[SevenNet-0 (machine-learned potential)] Ca₂HfMnBi₄ [P4̄m2]: lowest ω_opt(Γ) (< 0 if imaginary) = 26.42 cm-1